r2SCAN gives rock-salt zirconium carbide (space group Fm-3m, no. 225) a DOS within ~0.4 eV of EF of 0.136 states/eV per atom.